Calculated properties

- monoclinic ordered TiGe0.5Si0.5 (P2_1/m): r2SCAN meta-GGA magnetization M 0.00 Bohr magnetons per atom